Calculated properties

PbPd(IO3)4 [P1] was studied in r2SCAN, where its formation energy equals -0.45 eV per atom. Sr2Pd4AuSn3 [P-4m2] was studied in r2SCAN, where its electrons per atom (filled shells, Sn 5p) equals 3.0 and its band centre from the Fermi level (filled shells, Sn 5p) equals -2.75 eV. Ra2HfSe2S2 [I4/mmm] was studied in r2SCAN+rVV10 shifted to the HSE06 gap, where its refractive index at long wavelengths equals 2.54, its electronic permittivity equals 6.43, its refractive index at 589 nm equals 2.81, its birefringence at long wavelengths equals 0.011, its birefringence at 589 nm equals 0.009 and its onset of direct absorption at 1 per μm equals 2.41 eV. Pd2Pt5Sn [Pbam] was studied in r2SCAN, where its nearest neighbours (Pd–Sn) equals 2.76 Å, its nearest neighbours (Pt–Pt) equals 2.78 Å and its nearest neighbours (Pt–Sn) equals 2.78 Å. Within HSE06, C7H3N2NaO6 [P3121] is found to have a calculated least direct gap of 3.60 eV and a calculated band gap with spin-orbit coupling of 3.57 eV. Ba3Ag5 [Cmcm] was studied in r2SCAN, where its volume equals 31.5 Å³ per atom. Y6AgZn3 [P21/m] was studied in r2SCAN, where its states at the Fermi level equals 0.78 per eV per atom. Within r2SCAN, V4Ir2CN [P-3m1] is found to have a unscreened plasma energy of free electrons of 4.81 eV, a least unscreened plasma energy over polarisations of 3.49 eV, a lowest plasmon of 12.25 eV, a plasmonic quality −ε1/ε2 at 633 nm of 0.08, a sunlight absorbed by an opaque piece of 33 % and a daylight through a 10 nm film of 11 %. Within r2SCAN+U, Na2Cu(SeO4)2 [P-1] is found to have a formation energy of -1.23 eV per atom. La2MnRh3P4 [P-4m2] was studied in r2SCAN, where its field gradient Vzz (La) equals 1.82 ×10²¹ V/m², its field gradient's asymmetry (La) equals 0.32, its quadrupole coupling size (La) equals 9.05 MHz, its highest NQR line (La) equals 1.92 MHz, its field gradient Vzz (Mn) equals 0.91 ×10²¹ V/m² and its field gradient's asymmetry (Mn) equals 0.36. Within r2SCAN, Li3Pu3SnS8 [R-3m] is found to have a formation energy of -1.62 eV per atom. AgNiFeF6 [P-31c] was studied in r2SCAN+U, where its volume equals 13.7 Å³ per atom. Within r2SCAN, YCo3P2 [C2/m] is found to have a calculated band gap of 0.00 eV. Y3PdGa3Si2 [P-62m] was studied in r2SCAN, where its electrons per atom (filled shells, Ga 4p) equals 2.2, its band centre from the Fermi level (filled shells, Ga 4p) equals -3.61 eV, its electrons per atom (filled shells, Si 3p) equals 2.9 and its band centre from the Fermi level (filled shells, Si 3p) equals -3.16 eV. Within r2SCAN+rVV10, TaS5 [P21/m] is found to have a field gradient Vzz (Ta) of 4.14 ×10²¹ V/m², a field gradient's asymmetry (Ta) of 0.83, a quadrupole coupling size (Ta) of 317 MHz and a highest NQR line (Ta) of 63.0 MHz. Within r2SCAN, YTaN2 [P63/mmc] is found to have a calculated band gap with spin-orbit coupling of 0.00 eV. CsK2Ho(PO4)2 [P-3m1] was studied in r2SCAN, where its elastic constant (C11) equals 146 GPa, its elastic constant (C12) equals 41.3 GPa, its elastic constant (C13) equals 45.3 GPa, its elastic constant (C33) equals 59.6 GPa, its elastic constant (C44) equals 34.4 GPa and its elastic constant (C14) equals -12.1 GPa. Within r2SCAN, Ca2ZrF8 [I-42m] is found to have an energy above hull of 35 meV/atom, a cohesive energy of 5.68 eV/atom and a density of 3.54 g/cm³. K5SnAs3 [P21/c] was studied in r2SCAN+rVV10, where its mean Bader basin volume (K) equals 23.8 Å³, its mean Bader basin volume (Sn) equals 25.1 Å³ and its mean Bader basin volume (As) equals 47.2 Å³. Within r2SCAN, AcMg6In2 [P4/mmm] is found to have a states at the Fermi level of 0.34 per eV per atom. Within HSE06, Ca3Cr3N5 [P-1] is found to have a calculated least direct gap of 0.69 eV. CaFe3Ge2 [P63/mmc] was studied in r2SCAN, where its width of hyperbolic range equals 0.00 eV and its mean interband ε2 from 800 to 2500 nm equals 27. Within r2SCAN, K4BeO3 [P-1] is found to have an electron mass (at 11° from [110]) of 0.51 m_e, an electron mass (at 7° from [1−10]) of 0.55 m_e and an electron mass (at 8° from the normal to the ab plane) of 0.56 m_e. Within r2SCAN+U, SrLaTi2O6 [Pc] is found to have a hole mass (at 13° from the normal to the ab plane) of 1.6 m_e, a hole mass (at 13° from a) of 3.2 m_e and a hole mass (along b) of 3.2 m_e.